ordered Hf2BeGe0.5Si0.5Te (space group Imm2, #44) by r2SCAN+rVV10 → density 9.52 g/cm³, energy above competing phases -25 meV/atom, cohesive energy 5.62 eV/atom, states at Fermi level 0.18 per eV per atom
LaSm2Th4N7 (space group P63/mmc, #194) by r2SCAN → density 10.10 g/cm³, energy above competing phases 65 meV/atom, states at Fermi level 0.32 per eV per atom
Hf2B2As (space group R-3m) by vdW-DF3-opt2 → density 11.24 g/cm³, energy above competing phases 196 meV/atom, states at Fermi level 0.25 per eV per atom
Ac2PbSe (space group P4/mmm) by r2SCAN+rVV10 → density 8.50 g/cm³, energy above competing phases 15 meV/atom, cohesive energy 4.85 eV/atom, states at Fermi level 0.19 per eV per atom
LaPd4Au7Hg (space group Imm2) by r2SCAN → density 14.69 g/cm³, energy above competing phases 30 meV/atom, cohesive energy 3.80 eV/atom, states at Fermi level 0.33 per eV per atom
RbTlNb2Mo2O12 (space group R3m) by r2SCAN → density 5.61 g/cm³, energy above competing phases 120 meV/atom, cohesive energy 5.65 eV/atom
TcSi (space group P-6m2, #187) by r2SCAN → density 7.49 g/cm³, cohesive energy 5.96 eV/atom, states at Fermi level 0.283 per eV per atom; vs experiment: TcSi (P213): density 7.848 g/cm³ (X-ray)
MoReSi2 (space group P21, #4) by r2SCAN → density 10.11 g/cm³, energy above competing phases 81 meV/atom, cohesive energy 5.90 eV/atom, states at Fermi level 0.59 per eV per atom
Mg15CoO16 (space group R-3m) by r2SCAN+U → density 3.79 g/cm³, energy above competing phases 2 meV/atom
magnesium germanium nitride (MgGeN2) (space group Pca21, #29) by r2SCAN → density 4.42 g/cm³, energy above competing phases 15 meV/atom, cohesive energy 4.51 eV/atom; vs experiment: MgGeN2 (Pna21): density 4.41 g/cm³ (X-ray density, X-ray powder diffraction)
GeSeS (space group Cc, #9) by r2SCAN → density 3.61 g/cm³, energy above competing phases 10 meV/atom; vs experiment: GeSeS (α): density 4 g/cm³
Cs2HgCd3Te5 (space group P-1, #2) by r2SCAN → density 5.35 g/cm³, energy above competing phases 15 meV/atom, cohesive energy 2.24 eV/atom
greenockite (cadmium sulfide) by r2SCAN+rVV10 → density 4.79 g/cm³, energy above competing phases -395 meV/atom, cohesive energy 2.99 eV/atom; vs experiment: density 4.8 g/cm³ (Ag-activated scintillator), cohesive energy 538 kJ/mol (heats of formation)
Li2Cu5S5 (space group P63/mmc, #194) by r2SCAN → density 4.27 g/cm³, energy above competing phases 36 meV/atom, cohesive energy 3.67 eV/atom, states at Fermi level 0.71 per eV per atom
La2Ge (space group I4/mmm, #139) by r2SCAN → density 6.37 g/cm³, energy above competing phases 40 meV/atom, cohesive energy 4.64 eV/atom, states at Fermi level 0.87 per eV per atom
Si16BC14N (space group Pmm2) by r2SCANh → density 3.22 g/cm³, energy above competing phases 49 meV/atom